Relaxed structures from a DFT study of Rh(CH2CHCH2)(CO) adsorbed on Rh(100)

They can include metastable forms and reference structures, such as a clean host or a free molecule. Learned potentials proposed many of the starting structures, and made any amorphous part.

A slab (C4H5ORh81), relaxed in rev-vdW-DF2 with the first 48 atoms held:
91
Lattice="10.7803 0 0 0 10.7803 0 0 0 25" pbc="T T F"
Rh 0 0 6
Rh 2.695 0 6
Rh 5.39 0 6
Rh 8.085 0 6
Rh 0 2.695 6
Rh 2.695 2.695 6
Rh 5.39 2.695 6
Rh 8.085 2.695 6
Rh 0 5.39 6
Rh 2.695 5.39 6
Rh 5.39 5.39 6
Rh 8.085 5.39 6
Rh 0 8.085 6
Rh 2.695 8.085 6
Rh 5.39 8.085 6
Rh 8.085 8.085 6
Rh 1.347 1.347 7.906
Rh 4.043 1.347 7.906
Rh 6.738 1.347 7.906
Rh 9.433 1.347 7.906
Rh 1.347 4.043 7.906
Rh 4.043 4.043 7.906
Rh 6.738 4.043 7.906
Rh 9.433 4.043 7.906
Rh 1.347 6.738 7.906
Rh 4.043 6.738 7.906
Rh 6.738 6.738 7.906
Rh 9.433 6.738 7.906
Rh 1.347 9.433 7.906
Rh 4.043 9.433 7.906
Rh 6.738 9.433 7.906
Rh 9.433 9.433 7.906
Rh 0 0 9.811
Rh 2.695 0 9.811
Rh 5.39 0 9.811
Rh 8.085 0 9.811
Rh 0 2.695 9.811
Rh 2.695 2.695 9.811
Rh 5.39 2.695 9.811
Rh 8.085 2.695 9.811
Rh 0 5.39 9.811
Rh 2.695 5.39 9.811
Rh 5.39 5.39 9.811
Rh 8.085 5.39 9.811
Rh 0 8.085 9.811
Rh 2.695 8.085 9.811
Rh 5.39 8.085 9.811
Rh 8.085 8.085 9.811
Rh 1.357 1.345 11.722
Rh 9.437 1.347 11.732
Rh 4.054 1.358 11.749
Rh 6.735 1.353 11.73
Rh 1.349 4.047 11.723
Rh 4.04 4.044 11.727
Rh 9.432 4.038 11.741
Rh 1.348 6.738 11.723
Rh 4.051 6.737 11.739
Rh 6.739 6.736 11.742
Rh 9.423 6.725 11.738
Rh 1.349 9.432 11.723
Rh 4.044 9.438 11.734
Rh 6.739 9.431 11.732
Rh 9.435 9.429 11.73
Rh 6.745 4.042 11.752
Rh 0.031 2.69 13.543
Rh 5.384 8.122 13.545
Rh 0.018 10.772 13.549
Rh 5.408 0.021 13.614
Rh 8.07 0.001 13.587
Rh 2.685 2.695 13.551
Rh 5.361 2.708 13.572
Rh 0.002 5.395 13.553
Rh 2.672 5.393 13.55
Rh 8.112 5.39 13.599
Rh 0.001 8.086 13.553
Rh 2.683 8.093 13.553
Rh 8.1 8.076 13.553
Rh 2.692 10.777 13.558
Rh 8.15 2.644 13.652
Rh 5.326 5.482 13.696
Rh 6.671 3.975 15.371
C 6.113 0.223 15.622
C 7.535 0.555 15.602
C 5.789 5.761 15.568
C 7.987 1.963 15.659
H 5.446 1.026 15.979
H 9 2.089 16.066
H 5.875 10.026 16.061
H 8.216 10.599 16.061
H 7.28 2.533 16.384
O 5.72 6.486 16.501

A slab (C4H5ORh81), relaxed in rev-vdW-DF2 with the first 48 atoms held:
91
Lattice="10.7803 0 0 0 10.7803 0 0 0 25" pbc="T T F"
Rh 0 0 6
Rh 2.695 0 6
Rh 5.39 0 6
Rh 8.085 0 6
Rh 0 2.695 6
Rh 2.695 2.695 6
Rh 5.39 2.695 6
Rh 8.085 2.695 6
Rh 0 5.39 6
Rh 2.695 5.39 6
Rh 5.39 5.39 6
Rh 8.085 5.39 6
Rh 0 8.085 6
Rh 2.695 8.085 6
Rh 5.39 8.085 6
Rh 8.085 8.085 6
Rh 1.347 1.347 7.906
Rh 4.043 1.347 7.906
Rh 6.738 1.347 7.906
Rh 9.433 1.347 7.906
Rh 1.347 4.043 7.906
Rh 4.043 4.043 7.906
Rh 6.738 4.043 7.906
Rh 9.433 4.043 7.906
Rh 1.347 6.738 7.906
Rh 4.043 6.738 7.906
Rh 6.738 6.738 7.906
Rh 9.433 6.738 7.906
Rh 1.347 9.433 7.906
Rh 4.043 9.433 7.906
Rh 6.738 9.433 7.906
Rh 9.433 9.433 7.906
Rh 0 0 9.811
Rh 2.695 0 9.811
Rh 5.39 0 9.811
Rh 8.085 0 9.811
Rh 0 2.695 9.811
Rh 2.695 2.695 9.811
Rh 5.39 2.695 9.811
Rh 8.085 2.695 9.811
Rh 0 5.39 9.811
Rh 2.695 5.39 9.811
Rh 5.39 5.39 9.811
Rh 8.085 5.39 9.811
Rh 0 8.085 9.811
Rh 2.695 8.085 9.811
Rh 5.39 8.085 9.811
Rh 8.085 8.085 9.811
Rh 1.349 1.346 11.723
Rh 6.739 1.343 11.747
Rh 9.424 1.339 11.741
Rh 4.045 1.356 11.73
Rh 1.351 4.045 11.719
Rh 4.041 4.046 11.724
Rh 6.731 4.046 11.734
Rh 9.425 4.032 11.73
Rh 1.336 6.744 11.733
Rh 4.045 6.741 11.727
Rh 9.436 6.727 11.735
Rh 6.754 6.754 11.747
Rh 1.352 9.427 11.729
Rh 4.052 9.44 11.734
Rh 9.446 9.415 11.729
Rh 6.746 9.435 11.751
Rh 0.028 0.008 13.533
Rh 2.698 0.001 13.55
Rh 0.006 2.697 13.546
Rh 2.685 2.703 13.549
Rh 0.007 5.364 13.546
Rh 8.084 5.368 13.546
Rh 5.36 2.734 13.601
Rh 8.101 2.711 13.581
Rh 2.692 5.395 13.555
Rh 5.38 5.402 13.551
Rh 0.042 8.066 13.607
Rh 2.7 8.083 13.552
Rh 5.374 8.083 13.551
Rh 8.136 10.748 13.641
Rh 5.355 10.772 13.584
Rh 8.072 8.073 13.675
Rh 6.701 1.352 15.349
C 9.229 8.018 15.522
H 10.259 8.456 15.601
C 8.143 8.935 15.707
C 8.314 10.393 15.719
H 9.153 7.023 15.964
H 9.337 10.732 15.956
H 7.218 8.543 16.144
C 5.541 2.406 16.338
H 7.61 0.075 16.499
O 4.834 3.038 17.004

A slab (C4H5ORh81), relaxed in rev-vdW-DF2 with the first 48 atoms held:
91
Lattice="10.7803 0 0 0 10.7803 0 0 0 25" pbc="T T F"
Rh 0 0 6
Rh 2.695 0 6
Rh 5.39 0 6
Rh 8.085 0 6
Rh 0 2.695 6
Rh 2.695 2.695 6
Rh 5.39 2.695 6
Rh 8.085 2.695 6
Rh 0 5.39 6
Rh 2.695 5.39 6
Rh 5.39 5.39 6
Rh 8.085 5.39 6
Rh 0 8.085 6
Rh 2.695 8.085 6
Rh 5.39 8.085 6
Rh 8.085 8.085 6
Rh 1.347 1.347 7.906
Rh 4.043 1.347 7.906
Rh 6.738 1.347 7.906
Rh 9.433 1.347 7.906
Rh 1.347 4.043 7.906
Rh 4.043 4.043 7.906
Rh 6.738 4.043 7.906
Rh 9.433 4.043 7.906
Rh 1.347 6.738 7.906
Rh 4.043 6.738 7.906
Rh 6.738 6.738 7.906
Rh 9.433 6.738 7.906
Rh 1.347 9.433 7.906
Rh 4.043 9.433 7.906
Rh 6.738 9.433 7.906
Rh 9.433 9.433 7.906
Rh 0 0 9.811
Rh 2.695 0 9.811
Rh 5.39 0 9.811
Rh 8.085 0 9.811
Rh 0 2.695 9.811
Rh 2.695 2.695 9.811
Rh 5.39 2.695 9.811
Rh 8.085 2.695 9.811
Rh 0 5.39 9.811
Rh 2.695 5.39 9.811
Rh 5.39 5.39 9.811
Rh 8.085 5.39 9.811
Rh 0 8.085 9.811
Rh 2.695 8.085 9.811
Rh 5.39 8.085 9.811
Rh 8.085 8.085 9.811
Rh 6.732 1.343 11.722
Rh 9.432 1.346 11.727
Rh 1.343 1.352 11.741
Rh 4.028 1.355 11.739
Rh 4.044 4.05 11.737
Rh 6.74 4.037 11.721
Rh 9.428 4.039 11.727
Rh 1.349 6.742 11.748
Rh 6.749 6.741 11.719
Rh 9.448 6.725 11.74
Rh 4.049 6.75 11.726
Rh 1.346 9.436 11.734
Rh 4.028 9.426 11.745
Rh 6.735 9.433 11.723
Rh 9.444 9.419 11.731
Rh 1.356 4.047 11.753
Rh 5.387 2.689 13.548
Rh 8.055 2.688 13.548
Rh 5.432 5.395 13.538
Rh 8.083 5.391 13.549
Rh 5.412 8.089 13.548
Rh 10.768 10.762 13.54
Rh 2.699 0.017 13.553
Rh 5.39 0 13.555
Rh 2.707 2.707 13.591
Rh 2.791 5.437 13.622
Rh 10.763 5.377 13.567
Rh 8.082 8.085 13.551
Rh 10.744 8.085 13.598
Rh 8.074 10.769 13.552
Rh 10.691 2.597 13.695
Rh 2.72 8.102 13.677
Rh 1.264 4.074 15.321
C 1.53 8.064 15.532
H 0.545 7.539 15.607
C 0.069 2.561 15.723
C 2.691 7.243 15.694
C 2.683 5.765 15.767
H 1.532 9.06 15.979
H 3.582 7.72 16.121
H 3.626 5.361 16.159
H 1.837 5.456 16.501
O 10.468 1.873 16.6

A slab (C4H5ORh81), relaxed in rev-vdW-DF2 with the first 48 atoms held:
91
Lattice="10.7803 0 0 0 10.7803 0 0 0 25" pbc="T T F"
Rh 0 0 6
Rh 2.695 0 6
Rh 5.39 0 6
Rh 8.085 0 6
Rh 0 2.695 6
Rh 2.695 2.695 6
Rh 5.39 2.695 6
Rh 8.085 2.695 6
Rh 0 5.39 6
Rh 2.695 5.39 6
Rh 5.39 5.39 6
Rh 8.085 5.39 6
Rh 0 8.085 6
Rh 2.695 8.085 6
Rh 5.39 8.085 6
Rh 8.085 8.085 6
Rh 1.347 1.347 7.906
Rh 4.043 1.347 7.906
Rh 6.738 1.347 7.906
Rh 9.433 1.347 7.906
Rh 1.347 4.043 7.906
Rh 4.043 4.043 7.906
Rh 6.738 4.043 7.906
Rh 9.433 4.043 7.906
Rh 1.347 6.738 7.906
Rh 4.043 6.738 7.906
Rh 6.738 6.738 7.906
Rh 9.433 6.738 7.906
Rh 1.347 9.433 7.906
Rh 4.043 9.433 7.906
Rh 6.738 9.433 7.906
Rh 9.433 9.433 7.906
Rh 0 0 9.811
Rh 2.695 0 9.811
Rh 5.39 0 9.811
Rh 8.085 0 9.811
Rh 0 2.695 9.811
Rh 2.695 2.695 9.811
Rh 5.39 2.695 9.811
Rh 8.085 2.695 9.811
Rh 0 5.39 9.811
Rh 2.695 5.39 9.811
Rh 5.39 5.39 9.811
Rh 8.085 5.39 9.811
Rh 0 8.085 9.811
Rh 2.695 8.085 9.811
Rh 5.39 8.085 9.811
Rh 8.085 8.085 9.811
Rh 1.362 1.327 11.727
Rh 4.049 1.341 11.724
Rh 9.44 1.349 11.743
Rh 6.748 1.36 11.735
Rh 1.341 4.032 11.735
Rh 4.047 4.045 11.72
Rh 6.737 4.048 11.733
Rh 9.431 4.043 11.75
Rh 1.333 6.723 11.736
Rh 4.044 6.74 11.719
Rh 6.743 6.736 11.733
Rh 9.43 6.744 11.742
Rh 1.35 9.422 11.734
Rh 4.032 9.437 11.731
Rh 6.74 9.438 11.724
Rh 9.447 9.448 11.746
Rh 8.068 0.011 13.547
Rh 2.73 2.7 13.53
Rh 2.691 5.391 13.545
Rh 5.359 5.396 13.549
Rh 2.699 8.062 13.548
Rh 5.395 0 13.551
Rh 0.072 2.65 13.601
Rh 5.39 2.693 13.551
Rh 8.072 2.692 13.584
Rh 0.012 5.381 13.588
Rh 0.003 8.069 13.552
Rh 5.383 8.095 13.553
Rh 8.078 8.122 13.552
Rh 2.73 10.763 13.595
Rh 8.002 5.485 13.701
Rh 10.767 10.764 13.68
Rh 9.387 4.026 15.326
C 1.054 10.766 15.573
H 2.078 0.42 15.652
C 10.738 0.894 15.713
C 8.101 5.461 15.732
C 0.11 2.358 15.756
H 1.13 2.699 15.994
H 0.97 9.77 16.014
H 9.797 0.493 16.104
H 10.19 2.774 16.57
O 7.63 6.073 16.621

A slab (C4H5ORh81), relaxed in rev-vdW-DF2 with the first 48 atoms held:
91
Lattice="10.7803 0 0 0 10.7803 0 0 0 25" pbc="T T F"
Rh 0 0 6
Rh 2.695 0 6
Rh 5.39 0 6
Rh 8.085 0 6
Rh 0 2.695 6
Rh 2.695 2.695 6
Rh 5.39 2.695 6
Rh 8.085 2.695 6
Rh 0 5.39 6
Rh 2.695 5.39 6
Rh 5.39 5.39 6
Rh 8.085 5.39 6
Rh 0 8.085 6
Rh 2.695 8.085 6
Rh 5.39 8.085 6
Rh 8.085 8.085 6
Rh 1.347 1.347 7.906
Rh 4.043 1.347 7.906
Rh 6.738 1.347 7.906
Rh 9.433 1.347 7.906
Rh 1.347 4.043 7.906
Rh 4.043 4.043 7.906
Rh 6.738 4.043 7.906
Rh 9.433 4.043 7.906
Rh 1.347 6.738 7.906
Rh 4.043 6.738 7.906
Rh 6.738 6.738 7.906
Rh 9.433 6.738 7.906
Rh 1.347 9.433 7.906
Rh 4.043 9.433 7.906
Rh 6.738 9.433 7.906
Rh 9.433 9.433 7.906
Rh 0 0 9.811
Rh 2.695 0 9.811
Rh 5.39 0 9.811
Rh 8.085 0 9.811
Rh 0 2.695 9.811
Rh 2.695 2.695 9.811
Rh 5.39 2.695 9.811
Rh 8.085 2.695 9.811
Rh 0 5.39 9.811
Rh 2.695 5.39 9.811
Rh 5.39 5.39 9.811
Rh 8.085 5.39 9.811
Rh 0 8.085 9.811
Rh 2.695 8.085 9.811
Rh 5.39 8.085 9.811
Rh 8.085 8.085 9.811
Rh 6.735 1.345 11.721
Rh 9.427 1.349 11.731
Rh 1.357 1.358 11.728
Rh 4.053 1.36 11.736
Rh 1.354 4.04 11.727
Rh 4.04 4.04 11.743
Rh 9.441 4.04 11.73
Rh 1.358 6.728 11.735
Rh 4.051 6.726 11.749
Rh 6.729 6.745 11.734
Rh 9.421 6.726 11.742
Rh 1.347 9.433 11.721
Rh 4.038 9.436 11.717
Rh 6.743 9.435 11.724
Rh 9.431 9.432 11.725
Rh 6.737 4.059 11.75
Rh 0.026 2.671 13.537
Rh 0.014 5.408 13.538
Rh 2.688 8.11 13.545
Rh 5.392 8.124 13.543
Rh 2.694 10.777 13.548
Rh 5.389 10.775 13.548
Rh 2.698 2.656 13.594
Rh 5.397 2.652 13.567
Rh 0.002 8.093 13.551
Rh 8.092 8.091 13.554
Rh 0.005 10.771 13.55
Rh 8.089 10.774 13.551
Rh 8.144 2.668 13.66
Rh 2.677 5.421 13.667
Rh 8.139 5.409 13.656
Rh 5.338 5.465 13.673
C 8.621 3.978 15.148
Rh 6.612 3.994 15.368
C 2.589 4.239 15.536
H 3.165 3.287 15.63
C 3.334 5.449 15.71
C 4.807 5.514 15.713
H 1.575 4.189 15.94
O 9.399 4.032 16.069
H 5.202 6.448 16.133
H 2.812 6.306 16.154
H 5.184 4.639 16.384
